| crystal | symmetry | case | theory | remark | result |
|---|---|---|---|---|---|
| AuCuSn2 | P3m1, trigonal | antimony on the tin site (site 1 of 8), 1 in every 24 substituted | r2SCAN+SOC | doubtful: it includes the strain energy of another functional's geometry | substitutional energy 0.20 eV |
| TiVO4 | Pmma, orthorhombic | - | MACE-MPA-0 (machine-learned potential) | - | atomic volume 11.8 Å³ per atom |
| Sr3AgIn | Cmcm, orthorhombic | (001) surface plane, d_slab = 5.6 Å | GAM | doubtful: it includes the strain energy of another functional's geometry | surface energy σ 0.46 J m-2 |
| Mg3Pd2In | P4/mmm, tetragonal | (110) surface plane, d_slab = 6.6 Å | HISS | doubtful | vacuum work function 3.98 eV |